hydroxylated MgO(111), with 13.1 bridging OH per nm², band of the symmetric C-H stretch of CH3 bonded to N (one mode per cell) at the reacting site after the step O-H* + Hf(NMe2)4 → O-Hf(NMe2)3* + HNMe2, 0.9 nm² cell / GGA-PBEsol (remark: not checked against measurements; the product may have lower forms; rough, from few k-points) / sum of the two in-plane components of the infrared intensity per cell: 26 km/mol